DFT results

Heusler Ni2HfGa, (110) facet, top layer Ni2HfGa, then Ni2HfGa; DFT-r2SCAN; tensile surface stress averaged over directions 4.0 N/m
monoclinic ZnZrNb2O8 (space group P2), V_Zr defect; DFT-HSE06 (remark: further charges may be stable); transition level above valence band (+2/+1) 0.69 eV; transition level below conduction band (+2/+1) 4.17 eV; transition level above valence band (+1/0) 0.77 eV; transition level below conduction band (+1/0) 4.08 eV; transition level above valence band (0/-4) 1.79 eV; transition level below conduction band (0/-4) 3.07 eV
monoclinic Sc2O2(SeO3) (space group P2_1/c), (100) facet, top layer O, then Se; DFT-r2SCAN; outer atoms move out from slab middle (O) -0.70 Å
MgGeN2 (space group I-42d), Ni on Mg's site; r2SCAN with HSE06 band edges; emission width at 300 K (electron capture at charge +1) 0.50 eV
SiTeS (space group P21/c), (100) surface, ending in Te over S; r2SCAN+rVV10; computed gap at face 2.15 eV
tetragonal SiS2, V_S defect; r2SCAN with HSE06 band edges; zero phonon line (hole capture at charge -1) 3.37 eV; relaxation energy (hole capture at charge -1) 0.76 eV; mean phonon energy (hole capture at charge -1) 31 meV; lower bound on the Huang Rhys factor (hole capture at charge -1) 24.5; classical barrier to nonradiative capture (hole capture at charge -1) 2.26 eV; emission peak if radiative (hole capture at charge -1) 2.62 eV
Cu3VSe4 (space group P-43m), Br on Se's site; r2SCAN with HSE06 band edges; emission width at 300 K (electron capture at charge +1) 0.19 eV
Sc0.733Np0.267N (space group Fm-3m), random alloy; DFT-r2SCAN; mean sizes of spin moments in atomic spheres (Np) 2.67 μB